| formula | symmetry | system | method | result |
|---|---|---|---|---|
| Pb3Sn2SeTe4 | R-3m | - | MACE-MPA-0 (machine-learned potential) | bulk modulus 38 GPa |
| YInS2 | R-3m | on the lattice of ScInS2 | HSE03 | calculated smallest direct gap 1.751 eV |
| Cd2Mg2STe3 | P3m1 | - | PET-MAD-S 1.6 (machine-learned potential) | elastic constant C44 10.52 GPa; Poisson's ratio (Hill average) 0.352; longitudinal speed of sound in a polycrystal 3.578 km/s; transverse speed of sound in a polycrystal 1.708 km/s; elastic Debye temperature 180.9 K |
| Zr2Ge | I4/mcm, tetragonal | - | HSE06 | density of states within about 0.4 eV of the Fermi level 0.342 states/eV per atom; highest zone-centre vibration of the computed cell 258.9 cm⁻¹ |
| GaBaPO | P3m1, trigonal | - | PBEsol | static dielectric constant 14.9 |
| magnesium boronitride (Mg3BN3) | P4/mmm, tetragonal | biaxially strained by -1% in the (001) plane | r2SCAN | lowest optical phonon at the zone centre (negative if imaginary) 152.8 cm⁻¹; mean lattice thermal conductivity at 300 K 21.16 W/(m K); lattice thermal conductivity across the c axis at 300 K 23.98 W/(m K); mean lattice thermal conductivity at 300 K with a single isotope of each element 21.90 W/(m K) |
| Sn2Cu2AuAg3 | Amm2, orthorhombic | - | SevenNet-0 (machine-learned potential) | shear modulus (Hill average) 10.30 GPa; Young's modulus (Hill average) 29.69 GPa; Poisson's ratio (Hill average) 0.442; longitudinal speed of sound in a polycrystal 3.102 km/s; transverse speed of sound in a polycrystal 1.002 km/s; elastic Debye temperature 129.8 K |
| AgRbH2I4 | I222, orthorhombic | - | PBEsol | shear modulus (Hill average) 5.12 GPa; Young's modulus (Hill average) 13.23 GPa; Poisson's ratio (Hill average) 0.292; longitudinal speed of sound in a polycrystal 1.986 km/s; transverse speed of sound in a polycrystal 1.076 km/s |
| ZrInAgSe3 | P2_1/m, monoclinic | - | PET-OMat-S (machine-learned potential) | volume 26.1 Å³/atom |
| tellurium disulfide (TeS2) | R-3m, rhombohedral | -3% (0001) biaxial strain, out-of-plane dimension fixed | r²SCAN+D3(BJ) | energy relative to the unstrained cell 18.87 meV/atom; mean in-plane stress, positive in tension -4.338 GPa |
| Sn2Ag2Ba | I4/mmm, tetragonal | biaxially strained by +1.5% in the (100) plane | PBEsol | calculated band gap 0.00 eV |
| L1₂-ordered AgPt3 | - | - | r2SCAN | formation energy 0.00 eV/atom |